{"formula": "Hf2Cr4Zn3C3", "sg": "C2/c", "xc": "r²SCAN", "largest spin moment within a sphere [μB]": 1.51, "best other order less best altermagnet [meV per magnetic atom]": -52}
{"formula": "FeCrTe4", "sg": "P2/m", "xc": "r2SCAN+rVV10", "largest spin moment within a sphere [μB]": 3.06}
{"formula": "LiTl3Np2Te6", "sg": "C2/m", "xc": "r2SCAN+rVV10", "largest spin moment within a sphere [μB]": 3.35}
{"formula": "CoPt3O6", "sg": "Cmmm", "xc": "r2SCAN+U", "largest spin moment within a sphere [μB]": 2.66}
{"formula": "Sr2MnAs2", "sg": "Cmc2_1", "xc": "r2SCAN+rVV10", "largest spin moment within a sphere [μB]": 4.14, "best other order less best altermagnet [meV per magnetic atom]": -36}
{"formula": "CaFe(SO4)2", "sg": "C2/m", "xc": "r2SCAN+U", "largest spin moment within a sphere [μB]": 3.51}
{"formula": "Ca3FeN3", "sg": "P6_3/m", "xc": "r²SCAN", "largest spin moment within a sphere [μB]": 1.90}
{"formula": "Zr2CoSn2", "sg": "C2/m", "xc": "r²SCAN", "largest spin moment within a sphere [μB]": 1.24}
{"formula": "Y2CuGe2O8", "sg": "Cm", "xc": "r2SCAN+U", "largest spin moment within a sphere [μB]": 0.68, "best other order less best altermagnet [meV per magnetic atom]": -0.2}
{"formula": "Rb2TlNpS4", "sg": "P2/m", "xc": "r2SCAN+rVV10", "largest spin moment within a sphere [μB]": 2.61}
{"formula": "MgHfCoPt", "sg": "F-43m", "xc": "r²SCAN", "largest spin moment within a sphere [μB]": 1.55}
{"formula": "Mn3As2", "sg": "C2/m", "xc": "r²SCAN", "largest spin moment within a sphere [μB]": 4.09}